Computed values

Q: What does r²SCAN give for HfCuGe2 in #129 (r2SCAN structure)?
A: The resistivity–mean free path product for transport along a, constant-λ approximation is 11.8 ×10⁻¹⁶ Ω m², the ρ₀λ product along c (constant mean free path approximation) is 20.7 ×10⁻¹⁶ Ω m² and the ρλ product (constant mean free path, from the direction-averaged conductivity) is 13.8 ×10⁻¹⁶ Ω m².

Task: estimate the r²SCAN result for Lu3Os in #62 (r2SCAN structure, axes c < a < b).
Answer: resistivity–mean free path product for transport along a, constant-λ approximation 38.2 ×10⁻¹⁶ Ω m², (ρ₀λ)_b, constant mean free path 29.3 ×10⁻¹⁶ Ω m², ρ₀λ product along c (constant mean free path approximation) 34.5 ×10⁻¹⁶ Ω m² and ρλ product (constant mean free path, from the direction-averaged conductivity) 33.6 ×10⁻¹⁶ Ω m²

Q: What does r²SCAN give for PdSn4 in Ccce (r2SCAN structure, axes c < a < b)?
A: The resistivity–mean free path product for transport along a, constant-λ approximation is 18.2 ×10⁻¹⁶ Ω m², the (ρ₀λ)_b, constant mean free path is 21.3 ×10⁻¹⁶ Ω m², the ρ₀λ product along c (constant mean free path approximation) is 18.6 ×10⁻¹⁶ Ω m² and the ρλ product (constant mean free path, from the direction-averaged conductivity) is 19.3 ×10⁻¹⁶ Ω m².

Q: What does PBEsol give for LuRh in Pm-3m (r2SCAN structure)?
A: The resistivity–mean free path product, constant-λ approximation is 14.7 ×10⁻¹⁶ Ω m².

Q: What does TASK give for alpha-tungsten monocarbide (remark: not checked against measurements)?
A: The resistivity–mean free path product for transport along a, constant-λ approximation is 28.2 ×10⁻¹⁶ Ω m², the ρ₀λ product along c (constant mean free path approximation) is 32.6 ×10⁻¹⁶ Ω m² and the direction-averaged ρ₀λ product (constant mean free path approximation) is 29.5 ×10⁻¹⁶ Ω m².

Task: estimate the r²SCAN result for alpha-ditantalum carbide in #164 (r2SCAN structure).
Answer: resistivity–mean free path product for transport along a, constant-λ approximation 23.5 ×10⁻¹⁶ Ω m², ρ₀λ product along c (constant mean free path approximation) 19.6 ×10⁻¹⁶ Ω m² and ρλ product (constant mean free path, from the direction-averaged conductivity) 22.0 ×10⁻¹⁶ Ω m²

Q: What does HSE06 give for CrGa4 in #229 (r2SCAN structure) (remark: its Fermi surface is small, so slight doping could change this greatly)?
A: The resistivity–mean free path product, constant-λ approximation is 164 ×10⁻¹⁶ Ω m².

Task: estimate the r²SCAN result for Sr2Au6Zn3 in #167 (r2SCAN structure).
Answer: resistivity–mean free path product for transport along a, constant-λ approximation 18.4 ×10⁻¹⁶ Ω m², ρ₀λ product along c (constant mean free path approximation) 16.9 ×10⁻¹⁶ Ω m² and ρλ product (constant mean free path, from the direction-averaged conductivity) 17.9 ×10⁻¹⁶ Ω m²

Task: estimate the RPBE result for L12 ZrIr3 in #221 (remark: not checked against measurements).
Answer: resistivity–mean free path product, constant-λ approximation 8.25 ×10⁻¹⁶ Ω m²

Task: estimate the HSE06 result for ZrCd in #129 (r2SCAN structure).
Answer: resistivity–mean free path product for transport along a, constant-λ approximation 11.2 ×10⁻¹⁶ Ω m², ρ₀λ product along c (constant mean free path approximation) 23.5 ×10⁻¹⁶ Ω m² and ρλ product (constant mean free path, from the direction-averaged conductivity) 13.6 ×10⁻¹⁶ Ω m²

Task: estimate the RPBE result for full-Heusler LiRhGa2 (remark: not checked against measurements).
Answer: resistivity–mean free path product, constant-λ approximation 8.11 ×10⁻¹⁶ Ω m²

Task: estimate the PBEsol result for SrGa2H2 in #164 (r2SCAN structure).
Answer: resistivity–mean free path product for transport along a, constant-λ approximation 105 ×10⁻¹⁶ Ω m², ρ₀λ product along c (constant mean free path approximation) 126 ×10⁻¹⁶ Ω m² and ρλ product (constant mean free path, from the direction-averaged conductivity) 112 ×10⁻¹⁶ Ω m²

Task: estimate the HSE06 result for Nb4N5 in #87 (r2SCAN structure).
Answer: resistivity–mean free path product for transport along a, constant-λ approximation 40.7 ×10⁻¹⁶ Ω m², ρ₀λ product along c (constant mean free path approximation) 7.22 ×10⁻¹⁶ Ω m² and ρλ product (constant mean free path, from the direction-averaged conductivity) 16.0 ×10⁻¹⁶ Ω m²

Task: estimate the HSE06 result for TaCoSi in #62 (r2SCAN structure, axes b < a < c).
Answer: resistivity–mean free path product for transport along a, constant-λ approximation 72.6 ×10⁻¹⁶ Ω m², (ρ₀λ)_b, constant mean free path 39.4 ×10⁻¹⁶ Ω m², ρ₀λ product along c (constant mean free path approximation) 55.4 ×10⁻¹⁶ Ω m² and ρλ product (constant mean free path, from the direction-averaged conductivity) 52.4 ×10⁻¹⁶ Ω m²

Q: What does LAK give for BaMg2Sn2 in #129 (r2SCAN structure)?
A: The resistivity–mean free path product for transport along a, constant-λ approximation is 34.2 ×10⁻¹⁶ Ω m², the ρ₀λ product along c (constant mean free path approximation) is 423 ×10⁻¹⁶ Ω m² and the ρλ product (constant mean free path, from the direction-averaged conductivity) is 49.3 ×10⁻¹⁶ Ω m².

Task: estimate the LAK result for CaHg3 in #194 (r2SCAN structure).
Answer: resistivity–mean free path product for transport along a, constant-λ approximation 13.1 ×10⁻¹⁶ Ω m², ρ₀λ product along c (constant mean free path approximation) 10.6 ×10⁻¹⁶ Ω m² and ρλ product (constant mean free path, from the direction-averaged conductivity) 12.1 ×10⁻¹⁶ Ω m²